DFT (r2SCAN) run on cubic Y2O3 (Ia-3), Ge on Y's site next to Ge on Y's site, charge +2, on the Y site with 6 O at 2.25 to 2.33 Å finished: Q_O (Bader, single atom at r = 1.4 Å from the defect centre) = -1.38 e, Q_O (Bader, single atom at r = 1.5 Å from the defect centre) = -1.36 e, Q_O (Bader, single atom at r = 2.5 Å from the defect centre) = -1.38 e, Q_O (Bader, single atom at r = 2.6 Å from the defect centre) = -1.39 e, q_Bader(O) averaged over 2 atoms 2.7 Å from the defect center = -1.40 e, q_Bader(Y) averaged over 2 atoms 3.1 Å from the defect center = 2.23 e
PBEsol on r2SCAN geometries run on Si atom inserted into amorphous TaC, largest interstitial voids as initial sites, relaxed, arithmetic mean over sites (remark: not checked against measurements; a learned potential made the glass; the glass settled further at some sites; an estimate, as the glass settled further at some sites) finished: solution energy with respect to elemental bulk Si = -0.30 eV
hybrid DFT (HSE06) run on Ho-doped m-HfO2 (P21/c), 12.5 cat% Ho, with 3.12% compensating O vacancies, fully relaxed, single Hf28Ho4O62 SQS finished: average clamped static dielectric constant = 16.8, minimum principal static dielectric constant (clamped, constant strain) = 14.8, intermediate principal static κ at fixed strain = 17.1, largest principal static relative permittivity ε^S = 18.6
PBEsol on rescaled r2SCAN geometries run on Ta2N (P-3m1), free-standing 0.47 nm thick (01-11) film, 6 atomic layers, both faces Ta-terminated and cut 0.18 Å above the next N layer, 300 K, current along [2-1-10] (remark: not checked against measurements; very sensitive to the Fermi level) finished: G_ball/W (ΔEF = -0.2 eV) = 2.73 G₀/nm, G_ball/W (ΔEF = -0.1 eV) = 2.97 G₀/nm, G_ball/W (ΔEF = +0.1 eV) = 4.20 G₀/nm, G_ball/W (ΔEF = +0.2 eV) = 4.70 G₀/nm
r2SCAN+rVV10 run on low-k organosilicate glass (SiCOH) with a 1:1 CH3:Si ratio (Si22C22O33H66 supercell), reaction Si-CH3 + HBr → Si-Br + CH4 of one molecule with one Si-CH3 bond, at one 1.84 Å bond picked as typical, with the attacked Si bonded to O at 1.62, O at 1.63, O at 1.63 and C at 1.84 Å, and the leaving C to 3 H and 1 Si at angles of 111°, 111° and 111° to the bond, in the product (remark: the glass is a bond-switching model) finished: Si···Br separation of the attacked centre and the guest molecule's Br = 2.21 Å
r2SCAN on HSE06 geometries run on zirconium orthosilicate (I4_1/amd, tetragonal), La_Zr–F_O complex, charge -1, spin 1/2, about Cs symmetry, nucleus: La with 7 O at 2.31 to 2.48 Å and 1 F at 2.54 Å, part of the defect, 3.78 Å from the atom with the most spin (remark: this charge is never the stable one) finished: Voronoi atomic spin population ρ = 0.001 electrons
DFT (r2SCAN) run on Pd dopant at the coincident-lattice interphase boundary between Ru(0001) and body-centred cubic Ta(110), most stable site, one solute atom per 0.76 nm², matched at 6:5 surface cells, rotated by 19.5°, Ta strained by 0.2% and -1.8% (remark: an idealized interface, with no sites tried inside the Ta) finished: minimum Pd-Ru distance from the solute = 2.66 Å, minimum Pd-Ta distance from the solute = 2.67 Å, Pd solute charge from Bader analysis = -0.56 e, site volume of the Pd solute from Voronoi tessellation = 14.8 Å^3
harmonic transition-state theory on RPBE//rev-vdW-DF2 run on surface reaction Co(CH2CHCH2)(CO)3* + H* ⟶ Co(CO)3* + CH3CHCH2* over Si-terminated CoSi2(111) with 8.1 nm⁻² of preadsorbed H, simulation cell of 1.49 nm² in the surface plane (remark: the layer has a lower arrangement that the search missed; the barrier may be far too high, as the path may not begin at the reactant's lowest pose; only an estimate, as no saddle converged; may be too fast, as any rise to the separated fragments isn't counted) finished: log10 of the forward reaction rate per site in s⁻¹ at unit coverages and 200 °C = -6.1, log10 of the forward reaction rate per site in s⁻¹ at unit coverages and 300 °C = -2.7, log10 of the forward reaction rate per site in s⁻¹ at unit coverages and 400 °C = -0.2